First-principles data

Q: What does r2SCAN+U shifted to the HSE06 gap give for NiCr3(SO4)6 (R3)?
A: The computed absorption threshold measured from the band-gap energy is 0.04 eV, the direct absorption onset at α = 10 μm⁻¹ is 1.07 eV, the direct optical absorption coefficient α at λ = 589 nm is 4.8 per μm and the theoretical maximum power conversion efficiency of a 0.5 μm thick solar cell from direct absorption is 28.4 %.

Q: What does r2SCAN shifted to the HSE06 gap give for Na4ZnU3N8 (R-3m)?
A: The computed absorption threshold measured from the band-gap energy is 0.20 eV, the direct absorption onset at α = 10 μm⁻¹ is 3.25 eV, the direct optical absorption coefficient α at λ = 589 nm is 0.00 per μm and the theoretical maximum power conversion efficiency of a 0.5 μm thick solar cell from direct absorption is 9.3 %.

Task: estimate the r2SCAN shifted to the HSE06 gap result for Ca$_2$Rh$_3$O$_8$ (C2/m, #12).
Answer: computed absorption threshold measured from the band-gap energy 0.01 eV, direct absorption onset at α = 10 μm⁻¹ 1.61 eV, direct optical absorption coefficient α at λ = 589 nm 45 per μm and theoretical maximum power conversion efficiency of a 0.5 μm thick solar cell from direct absorption 30.5 %

Task: estimate the r2SCAN shifted to the HSE06 gap with spin–orbit coupling result for CsLi$_2$AcBi$_2$ (P$\bar{3}$m1, #164).
Answer: computed absorption threshold measured from the band-gap energy 0.34 eV, direct absorption onset at α = 10 μm⁻¹ 1.39 eV, direct optical absorption coefficient α at λ = 589 nm 29 per μm and theoretical maximum power conversion efficiency of a 0.5 μm thick solar cell from direct absorption 14.3 %

Task: estimate the r2SCAN shifted to the HSE06 gap result for FeAu2CrS4 (P-3m1).
Answer: computed absorption threshold measured from the band-gap energy 0.18 eV, direct absorption onset at α = 10 μm⁻¹ 2.15 eV, direct optical absorption coefficient α at λ = 589 nm 6.6 per μm and theoretical maximum power conversion efficiency of a 0.5 μm thick solar cell from direct absorption 27.0 %

Q: What does r2SCAN shifted to the HSE06 gap with spin–orbit coupling give for YBiTe$_3$ (P2$_1$/m, #11)?
A: The computed absorption threshold measured from the band-gap energy is 0.33 eV, the direct absorption onset at α = 10 μm⁻¹ is 1.26 eV, the direct optical absorption coefficient α at λ = 589 nm is 24 per μm and the theoretical maximum power conversion efficiency of a 0.5 μm thick solar cell from direct absorption is 15.8 %.

Q: What does r2SCAN shifted to the HSE06 gap with spin–orbit coupling give for PaHTeS (R3m, #160)?
A: The computed absorption threshold measured from the band-gap energy is 0.36 eV, the direct absorption onset at α = 10 μm⁻¹ is 1.96 eV, the direct optical absorption coefficient α at λ = 589 nm is 26 per μm and the theoretical maximum power conversion efficiency of a 0.5 μm thick solar cell from direct absorption is 20.5 %.

Q: What does r2SCAN+rVV10 shifted to the HSE06 gap give for yttrium monoxide (P$\bar{3}$m1, #164)?
A: The computed absorption threshold measured from the band-gap energy is 0.29 eV, the direct absorption onset at α = 10 μm⁻¹ is 1.63 eV, the direct optical absorption coefficient α at λ = 589 nm is 34 per μm and the theoretical maximum power conversion efficiency of a 0.5 μm thick solar cell from direct absorption is 24.2 %.

Q: What does r2SCAN+rVV10 shifted to the HSE06 gap give for BiIrF$_8$ (P2$_1$/m, #11)?
A: The computed absorption threshold measured from the band-gap energy is 0.45 eV, the direct absorption onset at α = 10 μm⁻¹ is 4.51 eV, the direct optical absorption coefficient α at λ = 589 nm is 0.12 per μm and the theoretical maximum power conversion efficiency of a 0.5 μm thick solar cell from direct absorption is 7.2 %.

Task: estimate the r2SCAN shifted to the HSE06 gap result for Na2HfSnS4 (P2/m).
Answer: computed absorption threshold measured from the band-gap energy 1.32 eV, direct absorption onset at α = 10 μm⁻¹ 2.23 eV, direct optical absorption coefficient α at λ = 589 nm 3.3 per μm and theoretical maximum power conversion efficiency of a 0.5 μm thick solar cell from direct absorption 5.2 %

Task: estimate the r2SCAN+U shifted to the HSE06 gap result for double perovskite Ca$_2$CrMoO$_6$.
Answer: computed absorption threshold measured from the band-gap energy 0.34 eV, direct absorption onset at α = 10 μm⁻¹ 1.97 eV, direct optical absorption coefficient α at λ = 589 nm 9.3 per μm and theoretical maximum power conversion efficiency of a 0.5 μm thick solar cell from direct absorption 21.1 %

Q: What does r2SCAN shifted to the HSE06 gap give for LiAuSe (Fddd, #70)?
A: The computed absorption threshold measured from the band-gap energy is 0.41 eV, the direct absorption onset at α = 10 μm⁻¹ is 3.36 eV, the direct optical absorption coefficient α at λ = 589 nm is 0.00 per μm and the theoretical maximum power conversion efficiency of a 0.5 μm thick solar cell from direct absorption is 6.6 %.

Q: What does r2SCAN+rVV10 shifted to the HSE06 gap give for Tl$_2$TeI$_2$Cl$_4$ (I4/m, #87)?
A: The computed absorption threshold measured from the band-gap energy is 0.42 eV, the direct absorption onset at α = 10 μm⁻¹ is 2.81 eV, the direct optical absorption coefficient α at λ = 589 nm is 0.00 per μm and the theoretical maximum power conversion efficiency of a 0.5 μm thick solar cell from direct absorption is 6.0 %.

Task: estimate the r2SCAN+rVV10 shifted to the HSE06 gap result for MnIrO$_6$ (C2, #5).
Answer: computed absorption threshold measured from the band-gap energy 0.10 eV, direct absorption onset at α = 10 μm⁻¹ 1.66 eV, direct optical absorption coefficient α at λ = 589 nm 24 per μm and theoretical maximum power conversion efficiency of a 0.5 μm thick solar cell from direct absorption 27.9 %

Task: estimate the r2SCAN+U shifted to the HSE06 gap result for FeAuO$_3$ (C2/m, #12).
Answer: computed absorption threshold measured from the band-gap energy 0.51 eV, direct absorption onset at α = 10 μm⁻¹ 2.90 eV, direct optical absorption coefficient α at λ = 589 nm 0.12 per μm and theoretical maximum power conversion efficiency of a 0.5 μm thick solar cell from direct absorption 12.5 %

Q: What does r2SCAN+U+rVV10 shifted to the HSE06 gap give for NaIn2TiI6 (P1)?
A: The computed absorption threshold measured from the band-gap energy is 0.18 eV, the direct absorption onset at α = 10 μm⁻¹ is 2.18 eV, the direct optical absorption coefficient α at λ = 589 nm is 9.2 per μm and the theoretical maximum power conversion efficiency of a 0.5 μm thick solar cell from direct absorption is 21.0 %.